DFT results

a freestanding (001)-oriented HfO2 thin film 8 cation layers thick, cut from the ferroelectric orthorhombic Pca2_1 phase (polar direction c, O → 2 F exchanges at a density of 2 per 26 Å² per surface, face signs follow the as-cut polarization) was studied in r2SCAN+rVV10 (remark: not checked against measurements; the film left that phase as it relaxed, and what it became depends on the search), where its excess energy per surface area (mean of both faces, relative to the crystal and free HF and H2O at 0 K) equals -1.430 J/m², its energy relative to the bulk monoclinic (P21/c) phase and free HF and H2O at 0 K equals -247.5 meV per cation and its vacuum level at the polarization's positive face minus that at its negative face equals 0.00 eV.